{"compound": "α-cristobalite SiO2 cut along the (101) plane and hydroxylated to 4.9 Q³ Si–OH groups per nm²", "system": "etch step (*NH)2(*O)SiF + H2O(g) → (*NH)2SiF(OH) + *OH (H2O breaking the Si-O back bond; NH in place of two of the site's O neighbours), 1.63 nm² cell", "method": "transition-state theory on rev-vdW-DF2//r2SCAN+rVV10", "remark": "r2SCAN+rVV10 missed its lab check on barriers", "log10 of the rate of crossing the barrier in s⁻¹ (from the gas at 1 Torr, per free site, 25 °C)": -17.9, "log10 of the rate of crossing the barrier in s⁻¹ (from the gas at 1 Torr, per free site, 250 °C)": -9.5, "log10 of the rate of crossing the barrier in s⁻¹ (from the gas at 1 Torr, per free site, 600 °C)": -4.9, "log10 of the rate constant of crossing the barrier in s⁻¹ (from the adsorbed state, 25 °C)": -17.5, "log10 of the rate constant of crossing the barrier in s⁻¹ (from the adsorbed state, 250 °C)": -4.9, "log10 of the rate constant of crossing the barrier in s⁻¹ (from the adsorbed state, 600 °C)": 1.8}
{"compound": "H/Si(110)", "system": "reaction PH3(g) + H* → PH2* + H2(g) (exchange with a surface group; the two bonds swap partners) at a surface Si atom, 1.25 nm² cell", "method": "transition-state theory on r2SCAN+rVV10", "remark": "not checked against measurements", "log10 of the rate of crossing the barrier in s⁻¹ (from the gas at 1 Torr, per free site, 400 °C)": -12.3, "log10 of the rate of crossing the barrier in s⁻¹ (from the gas at 1 Torr, per free site, 600 °C)": -8.7, "log10 of the rate of crossing the barrier in s⁻¹ (from the gas at 1 Torr, per free site, 800 °C)": -6.4, "log10 of the rate of crossing the barrier in s⁻¹ (from the gas at 1 Torr, per free site, 1000 °C)": -4.8}